According to LAK on r²SCAN geometries, an O atom (bonded to 1 In, 1 Ga and 1 Zn; 3.22 Å from the defect) at an O vacancy holding one H (charge -1; as H on metal; the missing O was bonded to 1 In and 2 Ga; nearest metals Ga at 1.6 Å, Ga at 1.8 Å, In at 2.3 Å, Zn at 3.2 Å and Zn at 3.2 Å) in amorphous InGaZnO4 of low density (4.75 g/cm³) (remark: such values missed their lab check; a learned potential made the glass; metals trap two of the electrons, and in HSE06 such forms are almost never as stable as charge +1) has a quadrupole coupling C_Q of ¹⁷O of 4.60 MHz.